Calculated properties

With r²SCAN+rVV10//rev-vdW-DF2, we obtain for HCOO adsorbed on the Rh(211) surface with 1.7 preadsorbed EtCp ligands per nm² (1.78 nm² cell) (remark: the same calculation in rev-vdW-DF2 missed its lab check on clean surfaces; the slab's lower magnetic state isn't used; the clean surface's cell may differ in width) a change in adsorption energy from the clean surface (positive if weaker) of -0.12 eV.
Calculations on Zn(C₂H₅)₂/Mo(110) with 2.3 acac nm⁻² preadsorbed (1.75 nm² cell, acac: acetylacetonate) with RPBE//rev-vdW-DF2 (remark: the same calculation in rev-vdW-DF2 missed its lab check on clean surfaces; it may split as it lands; an adsorbed state may be short-lived; the layer has a lower arrangement that the search missed; the clean surface's cell may differ in width) yield a change in adsorption energy from the clean surface (positive if weaker) of 1.22 eV.
Calculations on HCHO adsorbed on Ru(0001) precovered with 1.3 hfac per nm² (1.59 nm² cell, hfac: hexafluoroacetylacetonate) with optB88-vdW//rev-vdW-DF2 (remark: the same calculation in rev-vdW-DF2 missed its lab check on clean surfaces; the clean surface's cell may differ in width) yield a change in adsorption energy from the clean surface (positive if weaker) of -0.07 eV.
Calculations on TiBr₄* on Al₃Ti(110) (Al-terminated) with 7.1 Br per nm² pre-adsorbed (1.4 nm² cell) with rev-vdW-DF2 (remark: this method missed its lab check on clean surfaces; the surface itself rearranges; the program warned about an electronic state; the layer has a lower arrangement that the search missed; may include a further rebuilding of the surface; it binds differently on the clean surface) yield a change in adsorption energy from the clean surface (positive if weaker) of 1.86 eV.
With rev-vdW-DF2, we obtain for MoBr4 adsorbed on Si-terminated tetragonal MoSi2(112) precovered with 5.6 I per nm² (1.24 nm² cell) (remark: this method missed its lab check on clean surfaces; the surface itself rearranges; the layer rearranges into a higher form than its reference, and a lower one may exist; it may split as it lands; the search may have missed a lower arrangement of the layer) a change in adsorption energy from the clean surface (positive if weaker) of 2.58 eV.
With RPBE//rev-vdW-DF2, we obtain for Al(CH₃)₂ adsorbed on the Al/Ni-terminated (110) surface of NiAl at an acetylacetonate precoverage of 2.4 nm⁻² (1.64 nm² cell, acac: acetylacetonate) (remark: the same calculation in rev-vdW-DF2 missed its lab check on clean surfaces; the clean surface's cell may differ in width) a change in adsorption energy from the clean surface (positive if weaker) of 0.42 eV.
With r²SCAN+rVV10//rev-vdW-DF2, we obtain for SiH₃SiH₂SiH₂ on Ni/Si-terminated NiSi(111) + 0.6 iPr-dad/nm² precoverage (1.54 nm² cell, iPr-dad: 1,4-diisopropyl-1,4-diazabutadiene) (remark: the same calculation in rev-vdW-DF2 missed its lab check on clean surfaces; the clean surface's cell may differ in width) a change in adsorption energy from the clean surface (positive if weaker) of -0.09 eV.
With rev-vdW-DF2, we obtain for TaI₅/Al₃Ta(110) (Al-terminated, Al precoverage 17.2 nm⁻²) (1.4 nm² cell) (remark: this method missed its lab check on clean surfaces; the surface itself rearranges; an adsorbed state may be short-lived) a change in adsorption energy from the clean surface (positive if weaker) of 0.51 eV.
With r²SCAN+rVV10//rev-vdW-DF2, we obtain for WCl₅(ads) on Si-terminated t-WSi₂(112) (Cl precoverage = 6.4 nm⁻²) (1.24 nm² cell) (remark: the same calculation in rev-vdW-DF2 missed its lab check on clean surfaces; the surface itself rearranges; the layer has a lower arrangement that the search missed; may include a further rebuilding of the surface; it binds differently on the clean surface) a change in adsorption energy from the clean surface (positive if weaker) of 2.52 eV.
With r²SCAN+rVV10//rev-vdW-DF2, we obtain for AlH(CH3)2 adsorbed on Al-terminated γ-TiAl(110) precovered with 10.2 CH3 per nm² (1.37 nm² cell) (remark: the same calculation in rev-vdW-DF2 missed its lab check on clean surfaces; the surface itself rearranges; an adsorbed state may be short-lived; it may split as it lands; the layer has a lower arrangement that the search missed; may include a further rebuilding of the surface; the slab's lower magnetic state isn't used; it binds differently on the clean surface) a change in adsorption energy from the clean surface (positive if weaker) of 1.24 eV.
With r²SCAN+rVV10//rev-vdW-DF2, we obtain for Cu(dmap)2 adsorbed on Al-terminated θ-CuAl2(001) precovered with 15.9 Al per nm² (1.83 nm² cell, dmap: 1-dimethylamino-2-propoxide) (remark: the same calculation in rev-vdW-DF2 missed its lab check on clean surfaces; an adsorbed state may be short-lived; a bond is so stretched that an adsorbate may be little more than its pieces; the clean surface was searched harder than the layer; it binds differently on the clean surface) a change in adsorption energy from the clean surface (positive if weaker) of 0.62 eV.
Calculations on Si₂H₆ on Ni-terminated δ-Ni₂Si(100) (b < a < c setting) with 13.4 Si nm⁻² preadsorbed (1.05 nm² cell) with r²SCAN+rVV10//rev-vdW-DF2 (remark: the same calculation in rev-vdW-DF2 missed its lab check on clean surfaces; it may split as it lands; it binds differently on the clean surface) yield a change in adsorption energy from the clean surface (positive if weaker) of 3.01 eV.
With RPBE//rev-vdW-DF2, we obtain for Al(C₂H₅)₃ adsorbed on the C₂H₅-precovered (4.4 nm⁻²), Al/Co-terminated CoAl(110) surface (0.91 nm² cell) (remark: the same calculation in rev-vdW-DF2 missed its lab check on clean surfaces; an adsorbed state may be short-lived; it may split as it lands; it binds differently on the clean surface) a change in adsorption energy from the clean surface (positive if weaker) of 0.73 eV.
Calculations on Ir(C₂H₄)₂(acac) on Ir(111) with 5.0 C₂H₅ nm⁻² preadsorbed (1.61 nm² cell, acac: acetylacetonate) with RPBE//rev-vdW-DF2 (remark: the same calculation in rev-vdW-DF2 missed its lab check on clean surfaces; it may split as it lands; it binds differently on the clean surface) yield a change in adsorption energy from the clean surface (positive if weaker) of 0.14 eV.
Calculations on SiH3N(CH3)2 adsorbed on Si-terminated C54-TiSi2(111) precovered with 8.8 CH3 per nm² (1.36 nm² cell) with rev-vdW-DF2 (remark: this method missed its lab check on clean surfaces; the surface itself rearranges; an adsorbed state may be short-lived; it may split as it lands; may include a further rebuilding of the surface; it binds differently on the clean surface) yield a change in adsorption energy from the clean surface (positive if weaker) of 0.68 eV.
Calculations on AlCl₃* on Al/Sc-terminated Al₃Sc(111) bearing 2.5 pre-adsorbed N,N′-dimethylacetamidinate (Me-amd) ligands per nm² (2.03 nm² cell, Me-amd: N,N'-dimethylacetamidinate) with RPBE//rev-vdW-DF2 (remark: the same calculation in rev-vdW-DF2 missed its lab check on clean surfaces; the layer rearranges into a higher form than its reference, and a lower one may exist; the clean surface's cell may differ in width) yield a change in adsorption energy from the clean surface (positive if weaker) of 1.19 eV.
With r²SCAN+rVV10//rev-vdW-DF2, we obtain for atomic H adsorbed on Co/Si-terminated CoSi(100) precovered with 1.9 (EtCp) per nm² (1.56 nm² cell) (remark: the same calculation in rev-vdW-DF2 missed its lab check on clean surfaces; the slab's lower magnetic state isn't used; the clean surface's cell may differ in width) a change in adsorption energy from the clean surface (positive if weaker) of -0.03 eV.
Calculations on SiH₃SiH₂SiH₂ adsorbed on Ru/Si-terminated CsCl-type RuSi(110) precovered with 14.4 Si per nm² (0.97 nm² cell) with optB88-vdW//rev-vdW-DF2 (remark: the same calculation in rev-vdW-DF2 missed its lab check on clean surfaces; the surface itself rearranges; an adsorbate has partly split) yield a change in adsorption energy from the clean surface (positive if weaker) of 2.21 eV.
Calculations on SiH4 adsorbed on Si-terminated IrSi(011) (axes b < a < c) precovered with 2.5 CH2CHCH2 per nm² (1.57 nm² cell) with r²SCAN+rVV10//rev-vdW-DF2 (remark: the same calculation in rev-vdW-DF2 missed its lab check on clean surfaces; an adsorbed state may be short-lived) yield a change in adsorption energy from the clean surface (positive if weaker) of 0.04 eV.
Calculations on SiH2I2 adsorbed on Si-terminated MnP-type RhSi(011) (axes b < a < c) precovered with 4.4 CH2CHCH2 per nm² (1.58 nm² cell) with r²SCAN+rVV10//rev-vdW-DF2 (remark: the same calculation in rev-vdW-DF2 missed its lab check on clean surfaces; an adsorbed state may be short-lived; it may split as it lands; it binds differently on the clean surface) yield a change in adsorption energy from the clean surface (positive if weaker) of 0.32 eV.
With r²SCAN+rVV10//rev-vdW-DF2, we obtain for SiH2I2 adsorbed on Si-terminated CoSi2(111) precovered with 3.4 acac per nm² (1.49 nm² cell, acac: acetylacetonate) (remark: the same calculation in rev-vdW-DF2 missed its lab check on clean surfaces; the surface itself rearranges; the layer rearranges into a lower form than its reference; the layer has a lower arrangement that the search missed; the clean surface's cell may differ in width) a change in adsorption energy from the clean surface (positive if weaker) of 0.17 eV.
With optB88-vdW//rev-vdW-DF2, we obtain for SiH₄* on NbSi₂(10-12) (Si-terminated) with 16.3 F per nm² pre-adsorbed (1.53 nm² cell) (remark: the same calculation in rev-vdW-DF2 missed its lab check on clean surfaces; the surface itself rearranges; it may split as it lands; an adsorbed state may be short-lived; the layer has a lower arrangement that the search missed; may include a further rebuilding of the surface; it binds differently on the clean surface) a change in adsorption energy from the clean surface (positive if weaker) of 0.38 eV.